Calculated properties

ordered Mg0.5Cd0.5BeS2 in Pc, no. 7; DFT-HSE06; calculated least direct gap: 4.17 eV